DFT results

## KCuIr2S4 (No. 160)
hybrid DFT (HSE06) results
calculated Eg: 1.62 eV

## SrTaOF5 (No. 59)
hybrid DFT (HSE06) results
calculated Eg: 6.16 eV

## V4Cd2C3 (P-3m1)
DFT (r2SCAN) results
calculated Eg: 0.00 eV

## Sr5Bi2Sb2 (Cmce)
hybrid DFT (HSE06) results
calculated Eg: 0.31 eV

## TlCuMgCdS4 (No. 82)
DD-r2SCANH with spin-orbit coupling results
calculated Eg: 1.14 eV

## aluminum antimonide (AlSb) (No. 136)
HSE06 with spin-orbit coupling results
calculated Eg: 1.13 eV
measured: AlSb (phase not stated): band gap = 1.6 eV (indirect, conduction minimum near X)

## KCa13Sb7 (P4/nmm)
hybrid DFT (HSE06) results
calculated Eg: 0.27 eV

## SrSnAs2 (No. 15)
HSE06 with spin-orbit coupling results
calculated Eg: 1.15 eV

## LuHf2ZrN5 (No. 8)
DD-r2SCANH with spin-orbit coupling results
calculated Eg: 2.98 eV

## LiAlSnSiN4 (Pc)
hybrid DFT (HSE06) results
calculated Eg: 3.89 eV

## CaY2HfSe6 (No. 12)
an optimally tuned hybrid with spin-orbit coupling results
calculated Eg: 2.73 eV

## La2SiC (No. 11)
hybrid DFT (HSE06) results
calculated Eg: 0.00 eV

## Ag2CdSiO4 (No. 7)
hybrid DFT (HSE06) results
calculated Eg: 1.73 eV

## BaBi2O6 (No. 162)
hybrid DFT (HSE06) results
calculated Eg: 2.95 eV
measured: optical gap = 1.93 eV (diffuse reflectance)

## CaPdF6 (R-3)
hybrid DFT (HSE06) results
calculated Eg: 4.51 eV

## CaNb2Se4 (Pbcm)
hybrid DFT (HSE06) results
calculated Eg: 1.01 eV

## Ta12C11Sb (No. 164)
DFT (r2SCAN) results
calculated Eg: 0.00 eV

## Ag16Mg7SnGe8Se32 (P-4)
HSEsol results
calculated Eg: 0.85 eV

## Hf2C (Fd-3m)
DFT (r2SCAN) results
calculated Eg: 0.00 eV

## Mg3BeAl4Si4C9 (Cmcm)
DD-r2SCANH results
calculated Eg: 3.29 eV

## YMnFeO4 (P21/c)
hybrid DFT (HSE06) results
calculated Eg: 2.15 eV

## La2YMgO5Cl (No. 14)
hybrid DFT (HSE06) results
calculated Eg: 4.76 eV

## W2P (No. 62)
DFT (r2SCAN) results
calculated Eg: 0.00 eV

## Ba5O(O2)4 (No. 12)
hybrid DFT (HSE06) results
calculated Eg: 3.80 eV

## CsSbH2 (No. 38)
hybrid DFT (HSE06) results
calculated Eg: 1.40 eV

## Ca4P2O (I4/mmm)
hybrid DFT (HSE06) results
calculated Eg: 2.05 eV

## Pt2Sn12Ta5Se22 (No. 1), ISPIN = 1
r2SCAN+rVV10 results
calculated Eg: 0.00 eV

## K2HF (R-3m)
hybrid DFT (HSE06) results
calculated Eg: 4.73 eV

## KC3ON4H (No. 14)
hybrid DFT (HSE06) results
calculated Eg: 3.53 eV

## NaBa3Cu2Se3F3 (No. 59)
hybrid DFT (HSE06) results
calculated Eg: 2.70 eV

## Li3GeBO5 (P21/c)
B3LYP results
calculated Eg: 6.85 eV

## Cu2HgAl2Te5 (No. 20)
hybrid DFT (HSE06) results
calculated Eg: 1.61 eV